DFT results

In5N2P2As (space group R3m), ε_biax = +0.8% in the (0001) plane by r2SCAN -> density of states within about 0.2 eV of the Fermi energy 0.072 states/eV per atom, strain-induced change in total energy 1.283 meV per atom, direction-averaged in-plane stress σip (positive for tension) 1.141 GPa
Mo4ZrHf (space group F-43m) by PBEsol -> density of states within about 0.2 eV of the Fermi energy 0.540 states/eV per atom, direction-averaged Drude plasma frequency 5.137 eV, ⟨ρλ⟩ (orientational average) 11.53 10⁻¹⁶ Ω m²
Ti3NbAl2N2 (space group P3m1) by r2SCAN -> density of states within about 0.2 eV of the Fermi energy 0.443 states/eV per atom
PtCaCN (space group P4/nmm) by HISS -> density of states within about 0.2 eV of the Fermi energy 0.162 states/eV per atom
TaTi2C2 (space group C2/c) by WC -> density of states within about 0.2 eV of the Fermi energy 0.461 states/eV per atom
GaAu6Hf (space group P4/mmm) by LDA -> density of states within about 0.2 eV of the Fermi energy 0.413 states/eV per atom
TiHf2SSe5 (space group Cm), at p = 3 GPa by rVV10 -> density of states within about 0.2 eV of the Fermi energy 0.164 states/eV per atom
IrLaNaSr2 (space group P4/mmm), lattice parameters set to Sr2CaLaIr values by WC -> density of states within about 0.2 eV of the Fermi energy 0.612 states/eV per atom
WSi2C3 (space group P3m1) by r2SCAN -> density of states within about 0.2 eV of the Fermi energy 0.246 states/eV per atom, direction-averaged Drude plasma frequency 2.790 eV, Drude plasma frequency for light polarized in the basal plane 3.180 eV, Drude ħω_p (c-axis component) 1.766 eV, ⟨ρλ⟩ (orientational average) 24.22 10⁻¹⁶ Ω m², ab-plane ρ × λ 19.04 10⁻¹⁶ Ω m²
GaTi5 (space group Cmmm), uniaxial strain ε = +3% along [001] by LDA -> density of states within about 0.2 eV of the Fermi energy 1.358 states/eV per atom
TaPt2SSe5 (space group P3m1), +1.6% biaxial strain in the (0001) plane by HSE06+D3(BJ) -> density of states within about 0.2 eV of the Fermi energy 0.236 states/eV per atom, strain-induced change in total energy 6.134 meV per atom, direction-averaged in-plane stress σip (positive for tension) 3.077 GPa
GaTiB (space group P-6m2), (0001) plane strained biaxially by +1%, remaining dimensions unchanged by HSE06 -> density of states within about 0.2 eV of the Fermi energy 0.111 states/eV per atom, strain-induced change in total energy 3.822 meV per atom, direction-averaged in-plane stress σip (positive for tension) 4.873 GPa
Cu4BaAs2 (space group Cmmm), ε_biax = +2.4% in the (100) plane by LDA -> density of states within about 0.2 eV of the Fermi energy 0.366 states/eV per atom
WCoP2 (space group P63/mmc) by LDA -> density of states within about 0.2 eV of the Fermi energy 0.458 states/eV per atom
AgLiMg2 (space group Fm-3m), lattice parameters set to Mg2PtAg values by HSE06 -> density of states within about 0.2 eV of the Fermi energy 0.278 states/eV per atom, average band velocity magnitude at EF 12.10 10⁵ m/s
Al5N2P2Sb (space group R3m), uniaxial strain ∥ [11-20]: +2.25%, transverse dimensions constant by HSE06 (remark: doubtful) -> density of states within about 0.2 eV of the Fermi energy 0.124 states/eV per atom
Sc3ZrO (space group Pm-3m), on the lattice of Y3ZrO by PBEsol -> density of states within about 0.2 eV of the Fermi energy 1.777 states/eV per atom
In2Ba (space group Imma), (001) plane strained biaxially by +1.5%, remaining dimensions unchanged by PBEsol -> density of states within about 0.2 eV of the Fermi energy 0.225 states/eV per atom, strain-induced change in total energy 3.577 meV per atom, direction-averaged in-plane stress σip (positive for tension) 1.164 GPa
SnTaBa2O6 (space group P4/mmm), uniaxial strain ε = +1.5% along [110] by WC -> density of states within about 0.2 eV of the Fermi energy 0.102 states/eV per atom, strain-induced change in total energy 2.032 meV per atom, applied uniaxial stress (σ > 0 for tension) 3.121 GPa
AgSr2 (space group I4/mcm) by vdW-DF3-opt1 -> density of states within about 0.2 eV of the Fermi energy 0.851 states/eV per atom
ZrSi2 (space group P6222) by r2SCAN -> density of states within about 0.2 eV of the Fermi energy 0.403 states/eV per atom, E − E(Cmcm) 167.5 meV per atom
InPtCu2 (space group I4/mmm), lattice parameters set to Rh2PtIn values by HISS+SOC -> density of states within about 0.2 eV of the Fermi energy 0.261 states/eV per atom, average band velocity magnitude at EF 12.88 10⁵ m/s
CuTlTe2 (space group I-42d) by SCAN+rVV10 -> density of states within about 0.2 eV of the Fermi energy 0.111 states/eV per atom
rutile VO2, at p = 10 GPa by LDA -> density of states within about 0.2 eV of the Fermi energy 0.555 states/eV per atom, DOS spin polarization near EF 49.64 %, largest local magnetic moment (spin contribution) 0.950 Bohr magnetons